First-principles data

At the PBE level, zinc-blende BiGa (-2% (110) biaxial strain) shows a crystal density of 7.062 g cm⁻³, a mean nearest-neighbor separation of 2.763 Å, a d_min(Bi–first shell) of 2.763 Å, a longest Bi bond length in the first coordination shell of 2.782 Å and an ε⊥ (normal to the (110) plane) of 1.541 %.
At the MACE-MPA-0 (machine-learned potential) level, HfNb3O8 (Pmmm) (-0.8% biaxial strain in the (001) plane) shows an average volume per atom of 12.3 A^3/atom.
At the PW91 level, spinel Sc2MgSe4 (Fd-3m) (remark: doubtful: it includes the strain energy of another functional's geometry) shows an E_f of -1.68 eV atom⁻¹.
According to PET-MAD-S 1.6 (machine-learned potential), rhombohedral InLi (R-3m) has an E_f of -0.25 eV atom⁻¹.
At the PBEsol level, Hf2Se3Te (P-3m1) shows a calculated band gap Eg of 0.00 eV.
According to MACE-MPA-0 (machine-learned potential), RuCo3Si4 (R3) (-1% biaxial strain in the (0001) plane) has a strain energy per atom of 2.972 meV per atom and a mean in-plane stress (negative in compression) of -4.225 GPa.
At the LDA level, tetragonal AlCuPt2 (P4/mmm) (+3.6% [001] uniaxial strain) shows an average DOS within approximately ±0.2 eV of the Fermi level of 0.212 states/eV per atom, a strain energy per atom of 8.445 meV per atom and a longitudinal stress in uniaxial tension (+) or compression (−) of 5.727 GPa.
According to MACE-MPA-0 (machine-learned potential), rhombohedral Cu2NiAg (R-3m) has a minimum optical phonon frequency ω_min at the Γ point (imaginary modes negative) of 62.14 cm⁻¹.
According to PBE, monoclinic CrTiHf2N4 (P2/m) (-1.5% (100) biaxial strain) has an average volume per atom of 10.3 A^3/atom.
According to MACE-MPA-0 (machine-learned potential), orthorhombic ZnNi2Zr2Ge (Amm2) has a minimum optical phonon frequency ω_min at the Γ point (imaginary modes negative) of 64.23 cm⁻¹.
According to PBEsol, tetragonal RuZrSr2O6 (I4/m) (+2.4% uniaxial deformation along [001], cell otherwise fixed) has a mean nearest-neighbor separation of 2.126 Å, a d_min(Zr–first shell) of 2.066 Å and a longest Zr bond length in the first coordination shell of 2.114 Å.
According to r2SCAN, Fe2Pt3Pd3 (Cmmm) (at 20 GPa) has an average DOS within approximately ±0.2 eV of the Fermi level of 0.651 states/eV per atom, a spin polarisation of the electronic states near the Fermi level of -38.60 % and a maximum local spin moment of 3.449 μB.